F₂RaSr (R-3m, No. 166) was studied in r2SCAN (remark: without LO-TO splitting), where its top optical phonon equals 281 cm-1. Within PET-OMAD-S (machine-learned potential), PdAs2 (C2/c) (remark: without LO-TO splitting) is found to have a top optical phonon of 269 cm-1. HgMg₃Te₄ (Amm2, No. 38) (+2% uniaxial strain along [001], other dimensions held) was studied in PBEsol (remark: without LO-TO splitting), where its top optical phonon equals 271 cm-1. Within PET-OMAD-S+D3(BJ) (machine-learned potential), Bi₂O₄Sr (C2/m, No. 12) (-1.5% biaxial strain in the (100) plane) (remark: without LO-TO splitting) is found to have a top optical phonon of 647 cm-1. Ca2OTe (P4/nmm) was studied in r2SCAN (remark: without LO-TO splitting), where its top optical phonon equals 421 cm-1. B₄V (Immm, No. 71) was studied in HSE06 (remark: without LO-TO splitting), where its top optical phonon equals 898 cm-1. Within r2SCAN, Sr2ThLi2S5 (C2/m) (remark: without LO-TO splitting) is found to have a top optical phonon of 399 cm-1. Within optPBE-vdW, RhSr₂ (Fm-3m, No. 225) (remark: without LO-TO splitting) is found to have a top optical phonon of 126 cm-1.